With PBE, we obtain for a neutral lanthanum monovacancy (VLa) (site 1 of 2) in Al2GaLa3O9 (P-3m1, No. 164) (45-site supercell) an average nearest-neighbor outward relaxation at the defect site of 0.122 angstrom and a maximum host-atom displacement of 0.141 angstrom. Calculations on Al3As2BSb2 (Pmm2, No. 25) with PBE yield a lattice constant a of 4.041 angstrom, a length of lattice vector b of 4.050 angstrom and a cell length c of 11.73 angstrom. With PBE, we obtain for cobalt on the nickel site (CoNi) (site 1 of 4) in Fe2MnNi9 (P4/mmm, No. 123) (11.1% Co substitution) a density of states N(E) averaged over approximately EF ± 0.4 eV of 0.822 states/eV per atom, a spin polarization P close to the Fermi level of -29.82 %, a total spin magnetic moment of the cell of 15.14 μ_B and a maximum atom-resolved spin moment of 3.111 μ_B. With r2SCAN, we obtain for phosphorus on the germanium site (PGe) (site 1 of 6) in Ge6Si5Sn (Pm, No. 6) (1/12 substitution) a calculated highest occupied to lowest unoccupied eigenvalue gap of 0.000 eV. With PBE, we obtain for AlGa5P3Sb3 (P3m1, No. 156) a formation enthalpy of -0.2 eV per atom. Calculations on a (11-20)-oriented surface of ordered AlP0.5As0.5 (R3m, No. 160) (4.0 Å thick film) with LDA yield an electron affinity of 4.0 eV. Calculations on rucklidgeite (Bi2PbTe4) with optB88-vdW yield a reciprocal of the direction-averaged inverse hole effective mass of 0.157 mₑ. Calculations on a neutral zirconium monovacancy (VZr) in t-O2Zr (24-site supercell) with HSE03 (remark: doubtful) yield a total spin magnetic moment of the cell of 4 μ_B.